DFT results

According to r2SCAN0, FeTe2O5Br in P21/c has a calculated bandgap of 4.05 eV.